Computed values

r²SCAN run on intermetallic MnPt₂ (Immm), in the unit cell of VPt₂ (remark: without LO-TO splitting) finished: maximum zone-center phonon frequency (no LO-TO splitting) = 227 cm^-1